DFT results

tetragonal ordered IrIn0.5Ga0.5 (P4/mmm, no. 123) was studied in PBEsol, where its bulk elastic modulus equals 219 GPa. CaAg2TiS4 (I-4) was studied in PBEsol, where its bulk elastic modulus equals 59 GPa. tetragonal Ru7Ag (P4/mmm, no. 123) was studied in PBEsol, where its bulk elastic modulus equals 280 GPa. Within PBEsol, cubic GaMoTi2 (Fm-3m, no. 225) is found to have a bulk elastic modulus of 165 GPa. Within PET-OMat-S (machine-learned potential), tetragonal In6PAs3Sb2 (P-4m2, no. 115) is found to have a bulk elastic modulus of 44 GPa. triclinic Ba4SiGe3O12 (P1, no. 1) was studied in r²SCAN, where its bulk elastic modulus equals 57 GPa. Within PBEsol, tetragonal CuPdHfGe2 (I-4m2, no. 119) is found to have a bulk elastic modulus of 153 GPa. monoclinic AlIn2PSb2 (Cm, no. 8) was studied in PET-OMat-S (machine-learned potential), where its bulk elastic modulus equals 48 GPa. Within SOGGA11, hexagonal SrLiAs (P63/mmc, no. 194) is found to have a bulk elastic modulus of 42 GPa. Within HSE06, tetragonal CoMo2 (I4/mcm, no. 140) is found to have a bulk elastic modulus of 294 GPa. Within PBEsol, MgSc2HfO6 (R-3) is found to have a bulk elastic modulus of 123 GPa. orthorhombic ZnHg2Te3 (Imm2, no. 44) was studied in PET-OMAD-S (machine-learned potential), where its bulk elastic modulus equals 43 GPa. tetragonal CdPb4S5 (I4, no. 79) was studied in PBEsol, where its bulk elastic modulus equals 57 GPa. monoclinic V5TiC4N2 (C2, no. 5) was studied in PET-OMAD-S (machine-learned potential), where its bulk elastic modulus equals 274 GPa. monoclinic AlGaCaSe2S2 (P21, no. 4) was studied in PET-OMat-S (machine-learned potential), where its bulk elastic modulus equals 47 GPa. rhombohedral BiLaMg2O6 (R-3, no. 148) was studied in HISS, where its bulk elastic modulus equals 147 GPa.